Calculated properties

| crystal | symmetry | method | magnitude of the Ca quadrupole coupling constant [MHz] | highest nuclear quadrupole resonance frequency of calcium [MHz] | principal EFG component Vzz at the Be site [×10²¹ V/m²] | η of the EFG at Be | magnitude of the Be quadrupole coupling constant [MHz] | highest nuclear quadrupole resonance frequency of beryllium [MHz] |
|---|---|---|---|---|---|---|---|---|
| ordered Ba0.5Ca0.5BeBO3F | P-3c1 | r²SCAN | 3.41 | 0.732 | 0.30 | 0.00 | 0.386 | 0.193 |